At the rev-vdW-DF2 level, the O penetration TS at Mo$_{3}$Si(110) (Si-terminated) (the weakest-bound atom of a 10.3 O atoms/nm² adlayer (7 per cell), others kept on the surface, between its most stable site within 2.15 Å below the surface and that 2.15–4.3 Å deep) shows a wavenumber ν̃ of the lower of two localised O modes across the path in a static lattice of 598 cm⁻¹ and a ν$_{⊥}$(O) (higher of two modes perpendicular to the path, fixed host) of 652 cm⁻¹.
According to ωB97M-V/SMD//B3LYP-D4, HCl-mediated Ga–As bond scission in the GaAs model cluster Ga(OH)$_{2}$(H$_{2}$O)-AsH$_{2}$ in water (microsolvated by 3 additional H2O, c(preassociated etchant) = 1 mol/L, entering ligand first adds to the metal center) (remark: this method missed its lab check; includes the metal's uptake of water; the metal may hold too few waters) has an electronic energy of the product complex relative to the isolated reactants of -86.2 kJ/mol.